Simulation summary

compound & space group & method & result \\
\hline
AgPS & Pnma, orthorhombic & r2SCANh & E$_{f}$ -0.18 eV per atom \\
Ba5La3As6 & R3 & r2SCAN & average volume per atom 32.3 Å³ per atom \\
Ca$_{2}$BN$_{2}$(N$_{3}$) & C2/m, monoclinic & Slack's formula on r2SCAN's elastic constants & Slack-model lattice thermal conductivity κ$_{L}$ at 300 K 0.7 W/mK \\
Ba2HfSnO6 & Fm-3m & r2SCANh & E$_{f}$ -3.09 eV per atom \\
monoclinic HgSc2F8 & #12 & r2SCAN & magnetic moment per atom 0.00 μB/atom \\
Mn$_{2}$MoO$_{5}$ & I4$_{1}$/amd, tetragonal & r2SCAN & largest local moment 4.08 μ_B; J$_{s}$ 0.00 T; energy of the lowest non-ferromagnetic order relative to the ferromagnetic state -80 meV per magnetic atom \\
RbZn$_{4}$As$_{3}$ & R$\bar{3}$m, rhombohedral & r2SCAN & shear modulus μ 29.1 GPa; Young modulus 73 GPa \\
CH3B3O3 & I212121 & PBE & volumetric mass density 0.79 g cm⁻³; decomposition energy ΔE$_{d}$ (compound minus competing phases) 75 meV per atom; E$_{coh}$ per atom 5.50 eV per atom \\